DFT results

GGA-PBEsol gives Ba5Au2O8 [I4/mmm] a calculated bandgap of 1.28 eV.
PET-OMAD-S (machine-learned potential) predicts that GeSi7 [Pmm2] has a shear modulus (VRH average) of 49.10 GPa, an E_Hill of 123.5 GPa, a VRH Poisson's ratio of 0.258, an empirically predicted hardness HV of 7.414 GPa, a longitudinal wave speed cL in a polycrystal of 7.396 km/s and a vt (polycrystal) of 4.225 km/s.
SevenNet-0 (machine-learned potential) gives TaNbRu4Ni2 [I4/mmm] a softest optical mode frequency at q = 0 (negative if unstable) of 39.54 cm⁻¹.
LDA gives RbLiZnO2 [P3m1] a directionally averaged hole effective mass (harmonic mean) of 1.167 m_e.
rev-vdW-DF2 gives In3AlSbAs3 [Pm] (remark: doubtful: it includes the strain energy of another functional's geometry) an E_form of -0.21 eV per atom.
r²SCAN predicts that LaAuOS [Cmme] (remark: doubtful) has an average electron effective mass of 0.37 m_e.
r²SCAN+rVV10 predicts that Fe2CoPd3 [P2/m] has a net spin moment of 1.59 μB per atom.
r²SCAN predicts that GeSi5C5Sn [P3m1] (external pressure of 5 GPa) has a softest optical mode frequency at q = 0 (negative if unstable) of 75.76 cm⁻¹.